Computed values

Q: What does HSE12 give for the (10-10) surface of Ta2Ni3Ge (P63/mmc) (4.2 Å film) (remark: doubtful: it includes the strain energy of another functional's geometry)?
A: The specific surface energy is 2.56 J/m2.

Q: What does DFT-r2SCAN give for nickel (111) (Fm-3m, #225) (d_slab = 14.0 Å) (remark: doubtful: it includes the strain energy of another functional's geometry)?
A: The specific surface energy is 2.12 J/m2.
In experiments on Ni (Fm-3m), the mean surface energy is 1.9 J/m² (at high temperature, weighted wire creep).

Q: What does SG4 give for CaMg3Cu3 (0001) (P6_3/m, #176) (d_slab = 10.6 Å) (remark: doubtful: it includes the strain energy of another functional's geometry)?
A: The specific surface energy is 0.94 J/m2.

Task: estimate the DFT-HSE06 result for ordered W0.5Mo0.5Si0.5Ge1.5 (010) (Cm, #8) (d_slab = 4.9 Å) (remark: doubtful: it includes the strain energy of another functional's geometry).
Answer: specific surface energy 2.17 J/m2

Task: estimate the HISS result for Pd3NiCu2 (110) (P4/mmm, #123) (d_slab = 4.1 Å) (remark: doubtful: it includes the strain energy of another functional's geometry).
Answer: specific surface energy 1.29 J/m2

Task: estimate the PET-OMat-S (machine-learned potential) result for LaOsGe3 (100) (I4mm, #107) (d_slab = 8.8 Å).
Answer: specific surface energy 1.06 J/m2

Task: estimate the DFT-HSE06 result for ordered Hg0.25Zn0.75S0.25Te0.75 (11-20) (P3m1, #156) (d_slab = 6.4 Å) (remark: doubtful: it includes the strain energy of another functional's geometry).
Answer: specific surface energy 0.13 J/m2

Task: estimate the DFT-HSE06 result for Pt2NiCuAl6 (010) (Cm, #8) (d_slab = 6.2 Å) (remark: doubtful: it includes the strain energy of another functional's geometry).
Answer: specific surface energy 1.55 J/m2

Task: estimate the DFT-HSE06 result for SrSn2Te3 (010) (C2/m, #12) (d_slab = 13.7 Å) (remark: doubtful: it includes the strain energy of another functional's geometry).
Answer: specific surface energy 0.38 J/m2

Q: What does PET-OMAD-S (machine-learned potential) give for ordered Sn0.2Ge0.8S0.6Te0.4 (11-20) (R3m, #160) (d_slab = 4.0 Å)?
A: The specific surface energy is 0.22 J/m2.

Q: What does DFT (LDA) give for copper iron tin sulfide (100) (I-42m, #121) (d_slab = 13.5 Å) (remark: not the ground state)?
A: The specific surface energy is 1.03 J/m2.

Q: What does r2SCAN+SOC give for Sc2Rh4Pt2B (101) (I4/mmm, #139) (d_slab = 18.4 Å) (remark: doubtful: it includes the strain energy of another functional's geometry)?
A: The specific surface energy is 2.21 J/m2.

Task: estimate the DFT-HSE06 result for CuZn3Ga (010) (Cmcm, #63) (d_slab = 11.5 Å) (remark: doubtful: it includes the strain energy of another functional's geometry).
Answer: specific surface energy 0.95 J/m2

Q: What does DFT-r2SCAN give for MoPt2 (001) (Immm, #71) (d_slab = 12.4 Å)?
A: The specific surface energy is 2.46 J/m2.

Q: What does GAM give for lithium cadmium borate (110) (P-1, #2) (d_slab = 8.8 Å) (remark: doubtful: it includes the strain energy of another functional's geometry)?
A: The specific surface energy is 0.99 J/m2.

Q: What does DFT-HSE06 give for Y5PtAu4 (101) (P4/mmm, #123) (d_slab = 3.5 Å) (remark: doubtful: it includes the strain energy of another functional's geometry)?
A: The specific surface energy is 1.37 J/m2.

Task: estimate the DFT-HSE06 result for the (100) surface of Nb2Pd (Fmmm) (7.2 Å film) (remark: doubtful: it includes the strain energy of another functional's geometry).
Answer: specific surface energy 2.41 J/m2

Task: estimate the DFT-HSE06 result for the (110) surface of half-Heusler TiIrAs (F-43m) (10.4 Å film) (remark: doubtful: it includes the strain energy of another functional's geometry).
Answer: specific surface energy 1.96 J/m2

Task: estimate the DFT-HSE06 result for CaAg2Zn2 (100) (I4/mmm, #139) (d_slab = 6.3 Å) (remark: doubtful: it includes the strain energy of another functional's geometry).
Answer: specific surface energy 0.78 J/m2

Q: What does AM05 give for ordered Ge0.5Si0.5O2 (001) (P2_1/c, #14) (d_slab = 9.4 Å) (remark: doubtful: it includes the strain energy of another functional's geometry)?
A: The specific surface energy is 1.82 J/m2.

Task: estimate the DFT-PBEsol result for the (10-10) surface of Sc3NiAl3Si2 (P-62m) (17.0 Å film).
Answer: specific surface energy 1.55 J/m2

Q: What does DFT-HSE06 give for ordered LaP0.2As0.8 (100) (Immm, #71) (d_slab = 6.5 Å) (remark: doubtful: it includes the strain energy of another functional's geometry)?
A: The specific surface energy is 1.32 J/m2.

Task: estimate the BEEF-vdW result for SrLaGe4 (100) (I-4m2, #119) (d_slab = 11.2 Å) (remark: doubtful: it includes the strain energy of another functional's geometry).
Answer: specific surface energy 0.78 J/m2

Q: What does WC give for pyrite-type SiN2 (110) (d_slab = 4.7 Å) (remark: doubtful: it includes the strain energy of another functional's geometry)?
A: The specific surface energy is 4.85 J/m2.